Calculated properties

According to GGA-PBEsol, ordered ScCdIn0.5Ga0.5C2 (I-42m, No. 121) (remark: doubtful: the cell and its end members may not have kept one structure) has a mixing enthalpy with respect to P-4m2 ScCdInC2 and P-4m2 ScCdGaC2 of -3.864 meV/atom.